{"formula": "trigonal AlGa2P2Sb", "sg": "P3m1", "xc": "r²SCAN", "formation enthalpy [eV atom⁻¹]": -0.40}
{"formula": "monoclinic Ba2O9V3", "sg": "P2_1", "xc": "PBE+U", "formation enthalpy [eV atom⁻¹]": -2.84}
{"formula": "hexagonal C2N2Nb3Ti", "sg": "P-6m2", "xc": "LDA", "remark": "doubtful: it includes the strain energy of another functional's geometry", "formation enthalpy [eV atom⁻¹]": -1.17}
{"formula": "tetragonal SiSn", "sg": "I-4m2", "xc": "PBE", "formation enthalpy [eV atom⁻¹]": 0.37}